Computed values

Compound & Symmetry & Theory & Remark & Formation enthalpy [eV per atom] \\
\hline
hexagonal Nb2W5C7 & P-6m2 & rVV10 & doubtful: it includes the strain energy of another functional's geometry & -0.1 \\
monoclinic CoPt4Cu7 & P2/m & MACE-MPA-0 (machine-learned potential) & - & -0.1 \\